{"formula": "Pb2MnNSb", "sg": "P4/mmm", "case": "at the lattice parameters of Pb2CaNSb", "xc": "SCAN", "magnetization M [μB/atom]": 1.02}
{"formula": "Fe2InSe2", "sg": "I4/mmm", "xc": "revTPSS", "magnetization M [μB/atom]": 1.14}
{"formula": "Sr2V2O5", "sg": "Pmmm", "xc": "r2SCAN", "magnetization M [μB/atom]": 0.31}
{"formula": "MgMnCoPt", "sg": "P-42m", "case": "-1% biaxial strain in the (100) plane", "xc": "HSE06", "remark": "doubtful: the cells may be in different spin or electronic states, so their differences needn't come from the stated change", "magnetization M [μB/atom]": 1.51}
{"formula": "MoFeCoGe", "sg": "F-43m", "xc": "r2SCAN+rVV10", "magnetization M [μB/atom]": 0.73}
{"formula": "Co7Al", "sg": "Fm-3m", "case": "(001)-plane biaxial strain: +2.25%", "xc": "AM05", "magnetization M [μB/atom]": 1.14}
{"formula": "TiNbMn2", "sg": "P4/mmm", "case": "on the lattice of HfNbMn2", "xc": "r2SCAN", "remark": "doubtful", "magnetization M [μB/atom]": 0.65}
{"formula": "PuRu", "sg": "Pm-3m", "xc": "AM05", "remark": "doubtful", "magnetization M [μB/atom]": 2.13}
{"formula": "CeLi2Zn3", "sg": "P6/mmm", "xc": "r2SCAN", "magnetization M [μB/atom]": 0.19}
{"formula": "FeCoIn", "sg": "I4mm", "xc": "PBEsol", "magnetization M [μB/atom]": 1.31}
{"formula": "Ba3Ta2CrO9", "sg": "P-3m1", "case": "+1% uniaxial deformation along [0001]", "xc": "PBEsol", "magnetization M [μB/atom]": 0.13}
{"formula": "CrCo8", "sg": "I4/mmm", "case": "+1.6% uniaxial strain along [100]", "xc": "PBEsol", "remark": "doubtful", "magnetization M [μB/atom]": 0.98}
{"formula": "TiTaO4", "sg": "Cmc21", "xc": "r2SCAN", "magnetization M [μB/atom]": 0.17}
{"formula": "chromium dibromide", "sg": "C2/m", "xc": "r2SCAN+rVV10", "magnetization M [μB/atom]": 0.00}
{"formula": "L12 Fe3Ga", "case": "-0.75% uniaxial deformation along [111]", "xc": "r2SCAN+rVV10", "magnetization M [μB/atom]": 1.80}
{"formula": "V4FeIr5", "sg": "P4/mmm", "xc": "TPSS", "magnetization M [μB/atom]": 0.27}